Calculations on Cd replacing Al in Ga3AlP4 (space group P-43m) (atomically ordered alloy) with hybrid DFT (HSE06) (remark: not checked against measurements) yield a maximum stable charge state, q_max of 0.00 e and a lowest stable defect charge state of -1 e.